Calculated properties

r²SCAN run on Hf₃SiO₈(110) in P4̄3m, No. 215 finished: surface energy = 2.0 J m⁻²
r²SCAN run on yttrium hafnium nitride Y₄HfN₅ in C2/m, No. 12, (101) surface finished: surface energy = 1.2 J m⁻²
r²SCAN run on Heusler Cu₂TiAl(331) finished: surface energy = 2.1 J m⁻²
r²SCAN run on Cu3FeS4 in I-42m, (213) surface finished: surface energy = 0.6 J m⁻²